orthorhombic Al₂Ni₂CoTi [Cmmm] by PET-OMat-S (machine-learned potential) => lowest optical phonon at the zone centre (negative if imaginary) 103.8 cm⁻¹
B4NP2As [Cm] by PET-MAD-S 1.6 (machine-learned potential) => lowest optical phonon at the zone centre (negative if imaginary) -97.88 cm⁻¹
tetragonal RuWTa₄ [P4/mmm] by PET-OMat-S (machine-learned potential) => lowest optical phonon at the zone centre (negative if imaginary) 71.29 cm⁻¹
rhombohedral Cu₆Co [R-3m] by PET-OMat-S (machine-learned potential) => lowest optical phonon at the zone centre (negative if imaginary) 48.92 cm⁻¹
tetragonal Rh₈Cr [I4/mmm] by DFT-PBEsol => lowest optical phonon at the zone centre (negative if imaginary) 140.6 cm⁻¹
orthorhombic ordered In₀.₂Ga₀.₈As₀.₈Sb₀.₂ [Imm2] by DFT-PBEsol => lowest optical phonon at the zone centre (negative if imaginary) 45.93 cm⁻¹
tetragonal NaBGeO₄ [I-4] by DFT-PBEsol => lowest optical phonon at the zone centre (negative if imaginary) 158.8 cm⁻¹
rhombohedral ordered Cd₀.₂₅Hg₀.₇₅S₀.₅Te₀.₅ [R3m] by DFT-PBEsol => lowest optical phonon at the zone centre (negative if imaginary) 18.31 cm⁻¹
rhombohedral Mn₃VTe₈ [R-3m] by rVV10 => lowest optical phonon at the zone centre (negative if imaginary) 61.36 cm⁻¹
Hg2Zn3Se5 [Imm2] by DFT-PBEsol => lowest optical phonon at the zone centre (negative if imaginary) 24.55 cm⁻¹
tetragonal NiZrSi [I4/mmm] by PET-OMat-S (machine-learned potential) => lowest optical phonon at the zone centre (negative if imaginary) 146.6 cm⁻¹
cubic InCuCoNb [F-43m] by DFT-PBEsol => lowest optical phonon at the zone centre (negative if imaginary) 141.9 cm⁻¹